Computed values

near-interface Si dangling bond with three C back-bonds at nitrided SiO2 on polar-face 4H-SiC, 0.7 Å into the 4H-SiC from interface 1, the Si face, (0001), of 4H-SiC against nitrided SiO2, total charge 0, reaction: Si-H + NH3 → Si-NH2 + H2; r²SCAN + transition-state theory with a kT/h prefactor (remark: one path at one site in one model; an end point may not be fully relaxed; not checked against measurements); log10 of the forward rate constant (s⁻¹) from the ZPE-corrected barrier at 125 °C: 8.0; log10 of the forward rate constant (s⁻¹) from the ZPE-corrected barrier at 400 °C: 10.2
threefold-coordinated Ga with a dangling bond, bonded to two As and one O, near the interface of Al2O3 on the cation-terminated In0.5Ga0.5As(001) surface, 0.5 Å into the In0.5Ga0.5As from interface 2, the lower cation-terminated (001) face of In0.5Ga0.5As against Al2O3, total charge 0, reaction: Ga• + H2S → Ga-SH + H; r²SCAN + transition-state theory with a kT/h prefactor (remark: one path at one site in one model; the released atom ends up bonded, not free; not checked against measurements); log10 of the forward rate constant (s⁻¹) from the ZPE-corrected barrier at 125 °C: 3.4; log10 of the forward rate constant (s⁻¹) from the ZPE-corrected barrier at 400 °C: 7.5
a regular Si-O bond near the interface of SiO2 on Si(001), 0.7 Å into the amorphous SiO2 from interface 1, total charge 0, reaction: among the atoms of Si-O + HF, a step that breaks F-H and forms Si-F and O-H; r²SCAN+rVV10 + transition-state theory with a kT/h prefactor (remark: one path at one site in one model; a more direct path may be much lower; the reactants have a lower arrangement; not checked against measurements); log10 of the forward rate constant (s⁻¹) from the ZPE-corrected barrier at 125 °C: 2.4; log10 of the forward rate constant (s⁻¹) from the ZPE-corrected barrier at 400 °C: 6.9
Ge dangling bond with three Ge back-bonds in the near-interface region of Ge(001) covered by GeO2, 1.5 Å into the Ge from interface 2, total charge 0, reaction: Ge• + NH3 → Ge-NH2 + H; LC-ωPBE + transition-state theory with a kT/h prefactor (remark: one path at one site in one model; the bonds that change differ from those named; the released atom ends up bonded, not free; an end point may not be fully relaxed; may include a change elsewhere in the stack; not checked against measurements); log10 of the forward rate constant (s⁻¹) from the ZPE-corrected barrier at 125 °C: 3.4; log10 of the forward rate constant (s⁻¹) from the ZPE-corrected barrier at 400 °C: 7.5; log10 of the ZPE-corrected reverse rate constant in s⁻¹ at 125 °C: -5.5; log10 of the ZPE-corrected reverse rate constant in s⁻¹ at 400 °C: 2.3
SiO2 on Si0.75Ge0.25(110) with the in-plane lattice parameter of the Si0.75Ge0.25 fixed to that of Si, Si dangling bond (backed by three Si, a centre of the Pb family) near the interface, 0.7 Å into the Si0.75Ge0.25 from interface 2, total charge 0, reaction: Si-H + H′2 → Si-H′ + HH′; r²SCAN+rVV10 + transition-state theory with a kT/h prefactor (remark: one path at one site in one model; the same calculation in HSE06 missed its lab check); log10 of the forward rate constant (s⁻¹) from the ZPE-corrected barrier at 125 °C: -16.7; log10 of the forward rate constant (s⁻¹) from the ZPE-corrected barrier at 400 °C: -4.3; log10 of the ZPE-corrected reverse rate constant in s⁻¹ at 125 °C: -16.6; log10 of the ZPE-corrected reverse rate constant in s⁻¹ at 400 °C: -4.3